Calculated properties

LaScNiS3 (space group P21/m), (010) surface, 7.5 Å film by HLE16 -> IP 5.27 eV